DFT results

formula, space group, system, functional, isotropic ¹⁷O hyperfine coupling a [MHz], axial ¹⁷O hyperfine coupling b (A∥ = a + 2b) [MHz], quadrupole coupling eQVzz/h of ¹⁷O [MHz], net spin on the atom (in its Voronoi cell) [electrons]
hexagonal La2O3, P-3m1, "chromium on the lanthanum site, charge -1, spin 2, about C1 symmetry, nucleus: O with 1 Cr at 2.00 Å and 3 La at 2.34 to 2.49 Å, 2.0 Å from the atom with the most spin, mean of 2 alike", PBEsol on HSE06 geometries, 1.33, 1.38, -1.65, 0.059